Computed values

With r²SCAN, we obtain for the (100) surface of Mg2SrO3 (Immm) (8.3 Å film) an electron affinity (EA) of 1.90 eV.